Simulation summary

Q: What does PBEsol give for MnRuRhGe (F-43m) (under biaxial strain of -3% in the (001) plane)?
A: The electronic DOS in a window of about ±0.2 eV centered on the Fermi energy is 0.618 states/eV per atom, the average band velocity magnitude at E_F is 2.318 10⁵ m/s, the degree of spin polarisation around E_F is 81.44 %, the maximum local spin moment is 3.272 μ_B, the spin-orbit-induced magnetic anisotropy energy (positive for an easy axis) is 0.062 meV/atom and the K_MCA (> 0 for an easy axis) is 0.761 MJ/m³.

Task: estimate the LDA result for Zr3MoCo2Cu2 (P4mm) (in the Ti3MoCo2Cu2 lattice).
Answer: electronic DOS in a window of about ±0.2 eV centered on the Fermi energy 0.606 states/eV per atom

Q: What does PBEsol give for Y2AlCo3 (R-3m)?
A: The electronic DOS in a window of about ±0.2 eV centered on the Fermi energy is 0.986 states/eV per atom.

Q: What does PBEsol give for Ta2Mo5 (R-3m) (under biaxial strain of -2% in the (10-10) plane)?
A: The electronic DOS in a window of about ±0.2 eV centered on the Fermi energy is 0.462 states/eV per atom, the ΔE vs. the undeformed cell is 17.24 meV/atom and the avg. in-plane stress (+ = tension) is -8.593 GPa.

Q: What does WC give for NiAuAgIn2 (P3m1) (ε_[11-20] = -3%, uniaxial)?
A: The electronic DOS in a window of about ±0.2 eV centered on the Fermi energy is 0.475 states/eV per atom.

Q: What does r2SCAN give for In5AsSb4 (R-3m) (under 6 GPa pressure)?
A: The electronic DOS in a window of about ±0.2 eV centered on the Fermi energy is 0.547 states/eV per atom.

Q: What does LDA give for CaLiGa3 (I-4m2) (ε_[100] = -3%, uniaxial)?
A: The electronic DOS in a window of about ±0.2 eV centered on the Fermi energy is 0.347 states/eV per atom, the ΔE vs. the undeformed cell is 4.278 meV/atom and the applied uniaxial stress (σ > 0 for tension) is -2.265 GPa.

Q: What does SCAN+rVV10 give for In4GaP4Bi (R3m)?
A: The electronic DOS in a window of about ±0.2 eV centered on the Fermi energy is 0.109 states/eV per atom.

Task: estimate the AM05 result for W (Pm-3n) (remark: doubtful).
Answer: electronic DOS in a window of about ±0.2 eV centered on the Fermi energy 0.358 states/eV per atom

Q: What does WC give for MoRh5 (Cmmm)?
A: The electronic DOS in a window of about ±0.2 eV centered on the Fermi energy is 0.823 states/eV per atom.

Q: What does PBEsol give for Ni3Cu2Al (C2/m)?
A: The electronic DOS in a window of about ±0.2 eV centered on the Fermi energy is 0.462 states/eV per atom.

Q: What does PBEsol give for η-Cu2In (P6_3/mmc)?
A: The electronic DOS in a window of about ±0.2 eV centered on the Fermi energy is 0.171 states/eV per atom.

Q: What does HSE06 give for Au2GaPb2 (Cmc2_1) (ε_[100] = -1.5%, uniaxial)?
A: The electronic DOS in a window of about ±0.2 eV centered on the Fermi energy is 0.246 states/eV per atom.

Task: estimate the PBEsol result for InAlTe3 (Pm-3m) (remark: doubtful).
Answer: electronic DOS in a window of about ±0.2 eV centered on the Fermi energy 0.529 states/eV per atom

Q: What does HSEsol give for MoCr4In (F-43m)?
A: The electronic DOS in a window of about ±0.2 eV centered on the Fermi energy is 0.411 states/eV per atom, the shear modulus (VRH average) is 109.3 GPa, the modulus of elasticity (Hill average) is 287.6 GPa, the elastic tensor component C11 is 378.3 GPa, the elastic tensor component C12 is 199.8 GPa and the elastic tensor component C44 is 125.2 GPa.

Task: estimate the PBEsol result for Mn4Ru3Al (Immm).
Answer: electronic DOS in a window of about ±0.2 eV centered on the Fermi energy 1.322 states/eV per atom, degree of spin polarisation around E_F 26.15 % and maximum local spin moment 1.998 μ_B